First-principles data

PBEsol run on AlBN2, sheet finished: E_vac − E_VBM = 5.43 eV
PBE run on HfNi, (001) film, thickness ~10 Å, Ti replacing the outermost Hf atoms finished: ⟨dNN⟩ = 2.518 Å, vertical distance between the top and bottom atoms = 7.939 Å, substituent–host NN distance in the slab = 2.417 Å
PBE run on Hf2Au, (001) film, thickness ~12 Å, Mn replacing the outermost Hf atoms finished: average DOS within approximately ±0.2 eV of the Fermi level = 0.685 states/eV per atom, DOS spin polarization near EF = -30.07 %, highest spin moment of any atom = 4.556 μB
revTPSS run on Al2In2GaAs2Sb3 (Pm) (remark: doubtful: the gap is so narrow that the bands may be crossed or inverted) finished: theoretical Eg = 0.02 eV
LAK run on HfGeSi4N8 (Pm) (remark: doubtful: it includes the strain energy of another functional's geometry) finished: formation energy = -1.05 eV atom⁻¹
PBE run on Hf3ZrTi2N6 (Pm) (remark: doubtful: it includes the strain energy of another functional's geometry) finished: formation energy = -1.71 eV atom⁻¹
PBE run on SnS2(001) surface (Fd-3m), 10.6 Å thick finished: surface energy per unit area = 0.30 J/m2
HSE06 run on HfSnTe2S2 (P2/m) finished: theoretical Eg = 0.00 eV
PBEsol run on spinel ZnGa2O4, neutral missing zinc atom (v(Zn)), 28-atom supercell, referenced to the pure elements finished: energy of formation = 6.54 eV
RPBE run on ZnSiN2 (R-3m), (11-20) surface, 4.2 Å film (remark: doubtful: it includes the strain energy of another functional's geometry) finished: surface energy per unit area = 2.31 J/m2
SevenNet-0+D3(BJ) (machine-learned potential) run on LaBiAl2O6 (P4_2/mcm) finished: atomic volume = 10.8 A^3/atom
LDA run on SiO2, (010) film, thickness ~9 Å, Se replacing the outermost O atoms finished: CBM depth below vacuum = 5.33 eV
PET-MAD-S 1.6 (machine-learned potential) run on layered LiMoO2(11-20) surface (R-3m), 4.1 Å thick finished: surface energy per unit area = 1.85 J/m2
RPBE run on BaZnPF(100) surface (P4/nmm), 4.2 Å thick finished: theoretical lowest direct band-gap energy E_dir = 1.258 eV
HSE03 run on TiAlO3 (R-3) finished: highest spin moment of any atom = 0.666 μB
r2SCAN run on TaW(010) surface (P2/m), 11.3 Å thick finished: ⟨dNN⟩ = 2.717 Å, slab thickness d between the centres of the outermost atoms = 9.143 Å, shortest interatomic distance d_min = 2.673 Å